DFT results

At the TPSS level, TaMo$_2$Si$_6$ (C222, orthorhombic) (remark: doubtful: it includes the strain energy of another functional's geometry) shows a ΔE$_f$ of -0.53 eV/atom.